{"compound": "amorphous InGaZnO₄ cooled from the melt at 3 K/ps", "system": "O atom (bonded to 1 In, 1 Ga and 1 Zn; 3.90 Å from the defect) at interstitial H (charge -1; as H on metal; nearest metals In at 1.8 Å, Zn at 1.9 Å, Zn at 2.1 Å, Zn at 2.3 Å and In at 3.2 Å)", "method": "DFT (r2SCAN)", "remark": "not checked against measurements; a learned potential made the glass; usually not the lowest form at this charge; includes a lasting rearrangement of the glass; without the cell's charged background, about 0.2 eV higher per unit of positive charge; with the core hole its sign may differ", "initial-state chemical shift of the O 1s binding energy from its mean in the defect-free film [eV]": 0.26, "initial-state O 1s core-level binding energy shift relative to the same atom in the defect-free structure [eV]": 0.27}
{"compound": "amorphous Ga-Zn oxide (Ga:Zn = 2:1)", "system": "O atom (bonded to 2 Ga and 2 Zn; 2.77 Å from the defect) at an O vacancy (charge 0; the missing O was bonded to 1 Ga and 2 Zn; nearest metals Zn at 1.3 Å, Ga at 1.8 Å, Zn at 2.8 Å, Ga at 3.0 Å and Zn at 3.1 Å)", "method": "DFT (r2SCAN)", "remark": "not checked against measurements; a learned potential made the glass; includes a lasting rearrangement of the glass; with the core hole its sign may differ", "initial-state chemical shift of the O 1s binding energy from its mean in the defect-free film [eV]": 0.72, "initial-state O 1s core-level binding energy shift relative to the same atom in the defect-free structure [eV]": -0.04}
{"compound": "amorphous In-Ga-Zn oxide (In:Ga:Zn = 4:2:3)", "system": "O atom (bonded to 2 In and 1 Ga; 3.17 Å from the defect) at an O vacancy (charge +2; the missing O was bonded to 1 In, 1 Ga and 1 Zn; nearest metals Zn at 2.2 Å, In at 2.2 Å, Ga at 2.3 Å, Zn at 3.3 Å and In at 3.4 Å)", "method": "DFT (r2SCAN)", "remark": "not checked against measurements; a learned potential made the glass; without the cell's charged background, about 0.2 eV higher per unit of positive charge; with the core hole its sign may differ", "initial-state chemical shift of the O 1s binding energy from its mean in the defect-free film [eV]": 0.20, "initial-state O 1s core-level binding energy shift relative to the same atom in the defect-free structure [eV]": 0.15}
{"compound": "In-Ga-Zn oxide (amorphous, 5:1:3 metal atomic ratio)", "system": "O atom (bonded to 3 In and 1 Zn; 3.40 Å from the defect) at interstitial H (charge -1; as H on metal; nearest metals In at 1.9 Å, In at 1.9 Å, In at 2.5 Å, In at 2.8 Å and Zn at 3.3 Å)", "method": "DFT (r2SCAN)", "remark": "not checked against measurements; a learned potential made the glass; usually not the lowest form at this charge; without the cell's charged background, about 0.2 eV higher per unit of positive charge; with the core hole its sign may differ", "initial-state chemical shift of the O 1s binding energy from its mean in the defect-free film [eV]": -0.20, "initial-state O 1s core-level binding energy shift relative to the same atom in the defect-free structure [eV]": -0.05}
{"compound": "In-Ga-Zn oxide (amorphous, 1:1:2 metal atomic ratio)", "system": "O atom (bonded to 1 In, 2 Ga and 1 Zn; to 2 Ga and 1 Zn without the defect; 2.88 Å from the defect) at interstitial H (charge -1; as H on metal; nearest metals Ga at 1.6 Å, Zn at 2.1 Å, Zn at 3.0 Å, In at 3.2 Å and Zn at 3.3 Å)", "method": "DFT (r2SCAN)", "remark": "not checked against measurements; a learned potential made the glass; usually not the lowest form at this charge; includes a lasting rearrangement of the glass; without the cell's charged background, about 0.2 eV higher per unit of positive charge; with the core hole its sign may differ", "initial-state chemical shift of the O 1s binding energy from its mean in the defect-free film [eV]": -0.02, "initial-state O 1s core-level binding energy shift relative to the same atom in the defect-free structure [eV]": 0.04}
{"compound": "In-Ga-Zn oxide (amorphous, 4:1:1 metal atomic ratio)", "system": "O atom (bonded to 2 In, 1 Ga and 1 Zn; 3.87 Å from the defect) at interstitial H (charge -1; as H on metal; nearest metals In at 1.7 Å, In at 2.1 Å, In at 3.1 Å, Ga at 3.2 Å and Ga at 3.4 Å)", "method": "DFT (r2SCAN)", "remark": "not checked against measurements; a learned potential made the glass; usually not the lowest form at this charge; without the cell's charged background, about 0.2 eV higher per unit of positive charge; with the core hole its sign may differ", "initial-state chemical shift of the O 1s binding energy from its mean in the defect-free film [eV]": 0.33, "initial-state O 1s core-level binding energy shift relative to the same atom in the defect-free structure [eV]": 0.16}
{"compound": "amorphous Ga-Zn-O with Ga:Zn = 1:2", "system": "O atom (bonded to 4 Zn; 3.58 Å from the defect) at an O vacancy (charge 0; the missing O was bonded to 2 Ga and 1 Zn; nearest metals Ga at 1.6 Å, Ga at 1.6 Å, Zn at 2.9 Å, Zn at 3.4 Å and Zn at 3.4 Å)", "method": "DFT (r2SCAN)", "remark": "not checked against measurements; a learned potential made the glass; includes a lasting rearrangement of the glass; with the core hole its sign may differ", "initial-state chemical shift of the O 1s binding energy from its mean in the defect-free film [eV]": 0.06, "initial-state O 1s core-level binding energy shift relative to the same atom in the defect-free structure [eV]": -0.04}
{"compound": "In-Ga-Zn oxide (amorphous, 10:1:1 metal atomic ratio)", "system": "O atom (bonded to 2 In and 1 Ga; 2.65 Å from the defect) at interstitial H (charge -1; as H on metal; nearest metals In at 1.8 Å, In at 2.7 Å, In at 2.7 Å, In at 3.1 Å and In at 3.1 Å)", "method": "DFT (r2SCAN)", "remark": "not checked against measurements; a learned potential made the glass; usually not the lowest form at this charge; without the cell's charged background, about 0.2 eV higher per unit of positive charge; with the core hole its sign may differ", "initial-state chemical shift of the O 1s binding energy from its mean in the defect-free film [eV]": -0.83, "initial-state O 1s core-level binding energy shift relative to the same atom in the defect-free structure [eV]": -0.54}